the gas-phase dissociative ionization e⁻ + tBuNHNH2 → (CH3)2CNHNH2 + CH3⁺ + 2 e⁻, parent molecule: tert-butylhydrazine / B2GP-PLYP-D3(BJ)//ωB97X-D3(BJ) (remark: this method's mean absolute error is over its lab check's limit) / thermochemical onset at 0 K: 13.11 eV
amorphous indium gallium zinc oxide with an atomic ratio of In:Ga:Zn = 1:3:2, Ga atom (bonded to 4 O; 3.27 Å from the defect) at an O vacancy (charge 0; the missing O was bonded to 2 In and 1 Ga; nearest metals In at 1.6 Å, Ga at 1.9 Å, In at 2.0 Å, Ga at 3.2 Å and Ga at 3.2 Å) / LAK on r2SCAN geometries (remark: such values missed their lab check; a learned potential made the glass) / ⁷¹Ga C_Q: 20.8 MHz
a-SiO2 after densification, one HF molecule, bottleneck geometry for a single cell: centre to nearest atom of the empty glass 1.9 Å, ring composition 10 Si and 10 O, shortest guest–glass separation H···O 1.55 Å / transition-state theory on r2SCAN+rVV10 (remark: not checked against measurements; the glass is a bond-switching model; may hold only below about 10^4 Pa; a lower path may be missing; uncertain by an order of magnitude or more; a real film may be far more permeable) / decimal logarithm of the permeability P (mol m⁻¹ s⁻¹ Pa⁻¹) of that simulation cell in the dilute-gas limit at 25 °C: -25.3
wurtzite GaN [P63mc], Mg on Ga's site, charge 0, spin 1/2, about C1 symmetry, nucleus: Ga with 4 N at 1.91 to 1.96 Å, 1.91 Å from the atom with the most spin, mean of 2 alike, the higher in isotropic coupling's size of 2 such / r2SCAN on HSE06 geometries (remark: may not be the lowest state of this charge; the cell is far too small for this state) / ⁶⁹Ga nuclear quadrupole coupling eQV_zz/h: -10.9 MHz / net unpaired spin inside the atomic Voronoi polyhedron: -0.001 electrons
unimolecular decomposition of COCl2(g) to CCl2(g) and O(g) / B2GP-PLYP-D3(BJ)//ωB97X-D3(BJ) (remark: not checked against measurements) / bond dissociation energy (BDE) at 0 K: 7.19 eV
bixbyite indium sesquioxide, tantalum atom occupying an indium lattice site, In position of site symmetry C2, defect charge +2 / GGA-PBEsol / Ta–O distance to the 4 nearest O neighbors: 1.97 Å / stretching force constant between tantalum and each of its 4 nearest oxygen atoms: 10.3 eV/Å² / Ta–O distance (5th to 6th nearest O atoms): 2.13 Å / radial spring constant between tantalum and the 5th to 6th closest oxygen atoms: 3.0 eV/Å²
self-trapped holes (a peroxide at charge +2) in amorphous Ga-Zn oxide (Ga:Zn = 1:5), on atoms within a few Å of an O site at the top of the valence band, originally bonded to Zn at 1.93 Å, Zn at 2.01 Å, Zn at 2.04 Å, Zn at 2.08 Å, Fermi level at the conduction band minimum, against the perfect film / r²SCAN (remark: a learned potential made the glass; not checked against measurements, and a related check on crystals missed; one site in one model; the holes would rather be in the valence band) / defect formation energy, q = +2: 3.35 eV
pristine Cu(100), ordered monolayer of the thiol C8H18S (R-SH → RS* + ½ H2, R = octyl), surface density 5.26 molecules per nm², 2 in each cell / BEEF-vdW on rev-vdW-DF2 geometries (remark: this kind of calculation missed its lab check; without the metal adatoms that real thiolates bind; such changes were mostly too negative) / ΔΦ: -1.59 eV
Si(100)-2×1 fully covered by H–Si–Si–OH dimers with the same orientation along the row, reaction O-[C3H9Si]* + Ru(EtCp)2 → O-Ru(EtCp)* + [C3H9Si]EtCp (Ru(EtCp)2 = bis(ethylcyclopentadienyl)ruthenium) at a full inhibitor layer of (dimethylamino)trimethylsilane (bound by SiMe3(NMe2) + H* → SiC3H9* + C2H7N; 3.4 per nm²), less one molecule per cell,, in-plane cell area 1.18 nm² / HSE06-D3(BJ)//r2SCAN+rVV10 (remark: not checked against measurements; from a constrained structure, not a true saddle) / transition-state energy referenced to the reactants at infinite separation: 4.17 eV / activation barrier relative to the adsorbed state: 5.17 eV
Ru(EtCp)2 adsorbed on Ru(10-15) / rev-vdW-DF2 (remark: this method missed its lab check) / Ead (negative = bound): -3.07 eV / formation energy relative to Ru(s), CH4(g) and H2(g): 11.05 eV
orthorhombic LaNi2In [Pmma], r2SCAN-relaxed structure, b < a < c / LAK + Boltzmann transport with a constant mean free path (remark: not checked against measurements) / orbital contribution to the transverse MR ratio (3-axis avg., B·λ = 100 T·nm): 2.3 % / orbital contribution to the transverse MR ratio (3-axis avg., B·λ = 1000 T·nm): 54 % / ordinary (orbital) longitudinal magnetoresistance averaged over three axes at a field–mean-free-path product of 100 T nm: 1.0 % / ordinary (orbital) longitudinal magnetoresistance averaged over three axes at a field–mean-free-path product of 1000 T nm: 19 %
F_ad on free-standing monolayer PdS2 (pentagonal) / dielectric-dependent range-separated hybrid r2SCAN / most stable charge state for EF at midgap: 0.00 e / maximum stable defect charge q_max: 1 e / lowest accessible stable charge state q: -1 e